Calculated properties

Sr2HfPtO6 (C2/m, #12), neutral Sr vacancy, 30 atoms per supercell by r2SCAN+D3(BJ) (remark: doubtful: the moment doesn't fit the electron count, so bands are partly filled on this k-mesh) → total spin magnetic moment of the cell 1.649 μB, largest local magnetic moment (spin contribution) 0.250 μB
YRh2Ga2 (P4/nmm, #129), (100) face, slab thickness = 8.4 Å by r²SCAN → surface formation energy 1.48 J/m^2
Ta5WCN5 (Pm), F substituting for N (site 1 of 5), 1 in 10 by r2SCAN+SOC (remark: doubtful: it includes the strain energy of another functional's geometry) → substitution energy 1.62 eV
Ni2CuAl3 (P21/m) by r2SCAN+rVV10 → average DOS within approximately ±0.4 eV of the Fermi level 0.283 states/eV per atom
Ga3NP2 (Imm2, #44), (010) face, slab thickness = 16.4 Å by mBEEF → theoretical smallest direct gap 0.781 eV
Mg3ZnSi2O8 (P-3m1, #164), substitutional In impurity at the Si site, substituted fraction x = 1/6 by DD-RSH-CAM → theoretical maximum gap around the Fermi energy 4.648 eV, theoretical ε(lowest unoccupied) − ε(highest occupied) 2.256 eV, total spin magnetic moment of the cell 1 μB, largest local magnetic moment (spin contribution) 0.330 μB
BaPt4Pd8 (C2/m, #12), neutral Pd vacancy (10-fold site), 26-atom supercell, referenced to the pure elements by GGA-PBEsol → formation energy E_f 1.18 eV
Mg4In5Ga (P4/mmm, #123), (110) face, slab thickness = 9.1 Å by HSE → electron work function 4.01 eV